First-principles data

r2SCAN+rVV10 predicts that a surface N atom (bonded to 2 Si, and to C of the adsorbate; 0.4 Å below the adsorbate-free surface's top heavy atom) beside intact adsorbed acetylacetone (enol) on adsorbate-free β-Si$_{3}$N$_{4}$(0001) (coverage 0.67 per nm²) (remark: the surface is metastable, as it has a lower form; at best metastable, as a reacted form is lower) has a smallest bond length d(N–Si) of 1.70 angstrom, a maximum N–Si bond length of 1.71 angstrom and a length of the N-C bond to the adsorbed species of 1.44 angstrom.